According to r²SCAN+rVV10, monoclinic SbO(PO₄) (C2/c) has a mass density of 4.49 g/cc, an energy relative to the most stable decomposition products of -106 meV atom⁻¹ and a cohesive energy Ec of 4.93 eV per atom.